CrGeAl2 [No. 139], at 15 GPa / DFT (PBEsol) / unit-cell parameter a: 3.615 Å / unit-cell parameter c: 7.853 Å / crystal density: 5.779 g/cc / average distance from each atom to its closest neighbor: 2.556 Å / smallest first-neighbour distance of aluminum: 2.556 Å / longest Al bond length in the first coordination shell: 2.669 Å
ZrSrO3 [No. 167] / DFT (LDA) (remark: doubtful: it includes the strain energy of another functional's geometry) / formation energy per atom: -3.67 eV atom⁻¹; vs measured: ZrSrO3 (Pnma): formation enthalpy -1778.2 kJ/mol (298 K)